DFT results

Hacac adsorbed on Sc/Si-terminated ScSi(010) (axes c < a < b), Hacac: acetylacetone (enol) / RPBE//rev-vdW-DF2 (remark: the same calculation in rev-vdW-DF2 missed its lab check on binding energies; the program warned about an electronic state) / ΔG_ads (harmonic approximation, 200 °C, 10 Pa) 0.12 eV / ΔG_ads (harmonic approximation, 300 °C, 10 Pa) 0.42 eV / ΔG_ads (harmonic approximation, 400 °C, 10 Pa) 0.71 eV
CH3CCH adsorbed on Ir(111) / optB88-vdW//rev-vdW-DF2 (remark: the same calculation in rev-vdW-DF2 missed its lab check on binding energies) / ΔG_ads (harmonic approximation, 200 °C, 10 Pa) -1.57 eV / ΔG_ads (harmonic approximation, 300 °C, 10 Pa) -1.30 eV / ΔG_ads (harmonic approximation, 400 °C, 10 Pa) -1.03 eV
adsorbed AlClI2 on Al/Rh-terminated RhAl(110) / rev-vdW-DF2 (remark: this method missed its lab check on binding energies; a pose with a barely broken bond is lower; some starts fell apart, so it may be short-lived) / ΔG_ads (harmonic approximation, 200 °C, 10 Pa) -1.23 eV / ΔG_ads (harmonic approximation, 300 °C, 10 Pa) -0.96 eV / ΔG_ads (harmonic approximation, 400 °C, 10 Pa) -0.70 eV
NO adsorbed on Si-terminated ZrSi2(021) (axes c < a < b) / r²SCAN+rVV10//rev-vdW-DF2 (remark: the same calculation in rev-vdW-DF2 missed its lab check on binding energies; the surface itself rearranges) / ΔG_ads (harmonic approximation, 200 °C, 10 Pa) -1.63 eV / ΔG_ads (harmonic approximation, 300 °C, 10 Pa) -1.37 eV / ΔG_ads (harmonic approximation, 400 °C, 10 Pa) -1.12 eV
cyclo[CH2CH2CH2CHCH] adsorbed on Si-terminated hexagonal MoSi2(10-11) / optB88-vdW//rev-vdW-DF2 (remark: the same calculation in rev-vdW-DF2 missed its lab check on binding energies) / ΔG_ads (harmonic approximation, 200 °C, 10 Pa) -0.06 eV / ΔG_ads (harmonic approximation, 300 °C, 10 Pa) 0.22 eV / ΔG_ads (harmonic approximation, 400 °C, 10 Pa) 0.50 eV
AlH3(N(CH3)3) adsorbed on Al-terminated θ-CuAl2(001) / optB88-vdW//rev-vdW-DF2 (remark: the same calculation in rev-vdW-DF2 missed its lab check on binding energies) / ΔG_ads (harmonic approximation, 200 °C, 10 Pa) -0.35 eV / ΔG_ads (harmonic approximation, 300 °C, 10 Pa) -0.08 eV / ΔG_ads (harmonic approximation, 400 °C, 10 Pa) 0.20 eV
TiCl3 adsorbed on Al-terminated γ-TiAl(110) / r²SCAN+rVV10//rev-vdW-DF2 (remark: the same calculation in rev-vdW-DF2 missed its lab check on binding energies; the energy of spin polarization is rev-vdW-DF2's; the slab's lower magnetic state isn't used) / ΔG_ads (harmonic approximation, 200 °C, 10 Pa) -1.34 eV / ΔG_ads (harmonic approximation, 300 °C, 10 Pa) -1.07 eV / ΔG_ads (harmonic approximation, 400 °C, 10 Pa) -0.80 eV
CO on the Si-terminated PtSi(011) surface (axes b < a < c) / RPBE//rev-vdW-DF2 (remark: the same calculation in rev-vdW-DF2 missed its lab check on binding energies) / ΔG_ads (harmonic approximation, 200 °C, 10 Pa) 0.77 eV / ΔG_ads (harmonic approximation, 300 °C, 10 Pa) 0.99 eV / ΔG_ads (harmonic approximation, 400 °C, 10 Pa) 1.21 eV
SiH3F on Ni-terminated δ-Ni2Si(100), axes b < a < c / RPBE//rev-vdW-DF2 (remark: the same calculation in rev-vdW-DF2 missed its lab check on binding energies) / ΔG_ads (harmonic approximation, 200 °C, 10 Pa) 0.00 eV / ΔG_ads (harmonic approximation, 300 °C, 10 Pa) 0.25 eV / ΔG_ads (harmonic approximation, 400 °C, 10 Pa) 0.49 eV
adsorbed CH4 on Al-terminated RuAl(100) / rev-vdW-DF2 (remark: this method missed its lab check on binding energies) / ΔG_ads (harmonic approximation, 200 °C, 10 Pa) 0.67 eV / ΔG_ads (harmonic approximation, 300 °C, 10 Pa) 0.82 eV / ΔG_ads (harmonic approximation, 400 °C, 10 Pa) 0.96 eV
HN(CH3)2 adsorbed on Mo(110) / rev-vdW-DF2 (remark: this method missed its lab check on binding energies) / ΔG_ads (harmonic approximation, 200 °C, 10 Pa) -0.03 eV / ΔG_ads (harmonic approximation, 300 °C, 10 Pa) 0.22 eV / ΔG_ads (harmonic approximation, 400 °C, 10 Pa) 0.47 eV
O2* on Ru(0001) / optB88-vdW//rev-vdW-DF2 (remark: the same calculation in rev-vdW-DF2 missed its lab check on binding energies; some starts fell apart, so it may be short-lived) / ΔG_ads (harmonic approximation, 200 °C, 10 Pa) 0.13 eV / ΔG_ads (harmonic approximation, 300 °C, 10 Pa) 0.36 eV / ΔG_ads (harmonic approximation, 400 °C, 10 Pa) 0.59 eV
adsorbed CH3NH2 on Si-terminated Mo3Si(110) / RPBE//rev-vdW-DF2 (remark: the same calculation in rev-vdW-DF2 missed its lab check on binding energies) / ΔG_ads (harmonic approximation, 200 °C, 10 Pa) 0.68 eV / ΔG_ads (harmonic approximation, 300 °C, 10 Pa) 0.94 eV / ΔG_ads (harmonic approximation, 400 °C, 10 Pa) 1.19 eV
atomic Cl adsorbed on Si-terminated TaSi2(10-12) / RPBE//rev-vdW-DF2 (remark: the same calculation in rev-vdW-DF2 missed its lab check on binding energies) / ΔG_ads (harmonic approximation, 200 °C, 10 Pa) -2.09 eV / ΔG_ads (harmonic approximation, 300 °C, 10 Pa) -1.88 eV / ΔG_ads (harmonic approximation, 400 °C, 10 Pa) -1.68 eV
adsorbed CoF2 on Co/Si-terminated CoSi(100) / optB88-vdW//rev-vdW-DF2 (remark: the same calculation in rev-vdW-DF2 missed its lab check on binding energies; some starts fell apart, so it may be short-lived) / ΔG_ads (harmonic approximation, 200 °C, 10 Pa) -1.74 eV / ΔG_ads (harmonic approximation, 300 °C, 10 Pa) -1.48 eV / ΔG_ads (harmonic approximation, 400 °C, 10 Pa) -1.21 eV
CH3CH(CH3)CH3 adsorbed on the N termination of epsilon-TaN(10-11) / optB88-vdW//rev-vdW-DF2 (remark: the same calculation in rev-vdW-DF2 missed its lab check on binding energies) / ΔG_ads (harmonic approximation, 200 °C, 10 Pa) 0.40 eV / ΔG_ads (harmonic approximation, 300 °C, 10 Pa) 0.64 eV / ΔG_ads (harmonic approximation, 400 °C, 10 Pa) 0.87 eV
AlH3(N(CH3)3)* on mixed Al/Co-terminated CoAl(110) / r²SCAN+rVV10//rev-vdW-DF2 (remark: the same calculation in rev-vdW-DF2 missed its lab check on binding energies; the slab's lower magnetic state isn't used) / ΔG_ads (harmonic approximation, 200 °C, 10 Pa) -2.62 eV / ΔG_ads (harmonic approximation, 300 °C, 10 Pa) -2.36 eV / ΔG_ads (harmonic approximation, 400 °C, 10 Pa) -2.10 eV
Al(CH3CH(CH2)CH3)2(CH3) adsorbed on Al-terminated Al3Ta(110) / r²SCAN+rVV10//rev-vdW-DF2 (remark: the same calculation in rev-vdW-DF2 missed its lab check on binding energies; a bond is so stretched that an adsorbate may be little more than its pieces) / ΔG_ads (harmonic approximation, 200 °C, 10 Pa) -0.11 eV / ΔG_ads (harmonic approximation, 300 °C, 10 Pa) 0.21 eV / ΔG_ads (harmonic approximation, 400 °C, 10 Pa) 0.52 eV
AlH2(EtCp) adsorbed on Al/Ir-terminated IrAl(110) / rev-vdW-DF2 (remark: this method missed its lab check on binding energies; a bond is so stretched that an adsorbate may be little more than its pieces; a pose with a barely broken bond is lower; some starts fell apart, so it may be short-lived) / ΔG_ads (harmonic approximation, 200 °C, 10 Pa) -1.97 eV / ΔG_ads (harmonic approximation, 300 °C, 10 Pa) -1.68 eV / ΔG_ads (harmonic approximation, 400 °C, 10 Pa) -1.40 eV
CH3(ads) on TiSi2(021) (C49 structure, Si termination, a < c < b) / rev-vdW-DF2 (remark: this method missed its lab check on binding energies) / ΔG_ads (harmonic approximation, 200 °C, 10 Pa) -1.44 eV / ΔG_ads (harmonic approximation, 300 °C, 10 Pa) -1.19 eV / ΔG_ads (harmonic approximation, 400 °C, 10 Pa) -0.95 eV
RhCl3 adsorbed on RhSi(011) (MnP type, b < a < c setting) with Si termination / r²SCAN+rVV10//rev-vdW-DF2 (remark: the same calculation in rev-vdW-DF2 missed its lab check on binding energies; some starts fell apart, so it may be short-lived) / ΔG_ads (harmonic approximation, 200 °C, 10 Pa) -3.53 eV / ΔG_ads (harmonic approximation, 300 °C, 10 Pa) -3.24 eV / ΔG_ads (harmonic approximation, 400 °C, 10 Pa) -2.96 eV
adsorbed CH3Cl on Si-terminated Mo5Si3(110) / rev-vdW-DF2 (remark: this method missed its lab check on binding energies) / ΔG_ads (harmonic approximation, 200 °C, 10 Pa) 0.70 eV / ΔG_ads (harmonic approximation, 300 °C, 10 Pa) 0.93 eV / ΔG_ads (harmonic approximation, 400 °C, 10 Pa) 1.16 eV
Ir(C2H4)2Cp adsorbed on Si-terminated IrSi(011) (axes b < a < c) / optB88-vdW//rev-vdW-DF2 (remark: the same calculation in rev-vdW-DF2 missed its lab check on binding energies; an adsorbed state has a lower form, perhaps behind a barrier) / ΔG_ads (harmonic approximation, 200 °C, 10 Pa) 0.27 eV / ΔG_ads (harmonic approximation, 300 °C, 10 Pa) 0.56 eV / ΔG_ads (harmonic approximation, 400 °C, 10 Pa) 0.84 eV
cyclo[CH2CH2CH2CH2CH2CH2] on Si-terminated tetragonal WSi2(112) / r²SCAN+rVV10//rev-vdW-DF2 (remark: the same calculation in rev-vdW-DF2 missed its lab check on binding energies) / ΔG_ads (harmonic approximation, 200 °C, 10 Pa) 0.64 eV / ΔG_ads (harmonic approximation, 300 °C, 10 Pa) 0.86 eV / ΔG_ads (harmonic approximation, 400 °C, 10 Pa) 1.08 eV
adsorbed CH3CH(CH3)NCH2 on Al/Ni-terminated NiAl(110) / optB88-vdW//rev-vdW-DF2 (remark: the same calculation in rev-vdW-DF2 missed its lab check on binding energies) / ΔG_ads (harmonic approximation, 200 °C, 10 Pa) 0.10 eV / ΔG_ads (harmonic approximation, 300 °C, 10 Pa) 0.39 eV / ΔG_ads (harmonic approximation, 400 °C, 10 Pa) 0.67 eV
adsorbed Nb(CH3)3Cl2 on Si-terminated NbSi2(10-12) / r²SCAN+rVV10//rev-vdW-DF2 (remark: the same calculation in rev-vdW-DF2 missed its lab check on binding energies) / ΔG_ads (harmonic approximation, 200 °C, 10 Pa) 0.06 eV / ΔG_ads (harmonic approximation, 300 °C, 10 Pa) 0.42 eV / ΔG_ads (harmonic approximation, 400 °C, 10 Pa) 0.77 eV
N(CH3)3* on Ni(111) / optB88-vdW//rev-vdW-DF2 (remark: the same calculation in rev-vdW-DF2 missed its lab check on binding energies) / ΔG_ads (harmonic approximation, 200 °C, 10 Pa) 0.09 eV / ΔG_ads (harmonic approximation, 300 °C, 10 Pa) 0.34 eV / ΔG_ads (harmonic approximation, 400 °C, 10 Pa) 0.59 eV
tmeda adsorbed on Si-terminated NiSi2(111), tmeda: tetramethylethylenediamine / r²SCAN+rVV10//rev-vdW-DF2 (remark: the same calculation in rev-vdW-DF2 missed its lab check on binding energies) / ΔG_ads (harmonic approximation, 200 °C, 10 Pa) -0.18 eV / ΔG_ads (harmonic approximation, 300 °C, 10 Pa) 0.11 eV / ΔG_ads (harmonic approximation, 400 °C, 10 Pa) 0.41 eV
adsorbed CH3CH2CH2N(CH3)CH3 on Ni/Si-terminated NiSi(111) / rev-vdW-DF2 (remark: this method missed its lab check on binding energies) / ΔG_ads (harmonic approximation, 200 °C, 10 Pa) -0.01 eV / ΔG_ads (harmonic approximation, 300 °C, 10 Pa) 0.27 eV / ΔG_ads (harmonic approximation, 400 °C, 10 Pa) 0.55 eV
AlH2(acac) surface species on the (111) facet of Cu, acac: acetylacetonate / optB88-vdW//rev-vdW-DF2 (remark: the same calculation in rev-vdW-DF2 missed its lab check on binding energies; some starts fell apart, so it may be short-lived) / ΔG_ads (harmonic approximation, 200 °C, 10 Pa) -0.03 eV / ΔG_ads (harmonic approximation, 300 °C, 10 Pa) 0.24 eV / ΔG_ads (harmonic approximation, 400 °C, 10 Pa) 0.52 eV
AlCpCl2 adsorbed on Al-terminated Al3Ti(110) / rev-vdW-DF2 (remark: this method missed its lab check on binding energies) / ΔG_ads (harmonic approximation, 200 °C, 10 Pa) -0.83 eV / ΔG_ads (harmonic approximation, 300 °C, 10 Pa) -0.55 eV / ΔG_ads (harmonic approximation, 400 °C, 10 Pa) -0.28 eV
NH3* on Co(0001) / RPBE//rev-vdW-DF2 (remark: the same calculation in rev-vdW-DF2 missed its lab check on binding energies) / ΔG_ads (harmonic approximation, 200 °C, 10 Pa) 0.73 eV / ΔG_ads (harmonic approximation, 300 °C, 10 Pa) 0.95 eV / ΔG_ads (harmonic approximation, 400 °C, 10 Pa) 1.16 eV